[transition-state theory on optB88-vdW//r²SCAN+rVV10 (no better than guessing on published processes)] uncovered Mo(110) compared with OH/NH-terminated β-Si3N4(0001) (6.0 and 6.0 per nm² respectively), initial uptake of MoCl5 after the inhibitor (dimethylamino)trimethylsilane (100 Pa; a full layer wherever it stays), precursor pressure at the surface 10 Pa (remark: r2SCAN+rVV10 missed its lab check on sticking probabilities; first steps on ideal surfaces, not a film's selectivity; the slab has a lower form; this approach missed its lab check on selectivity; uptake on Mo(110) may be too high; uptake on hydroxylated Si3N4 is rough): log10 of the uptake rate on Mo(110) over that on hydroxylated Si3N4 (250 °C) = 17.7, log10 of the uptake rate on Mo(110) over that on hydroxylated Si3N4 (400 °C) = 14.8, log10 of the uptake rate on Mo(110) over that on hydroxylated Si3N4 (550 °C) = 12.9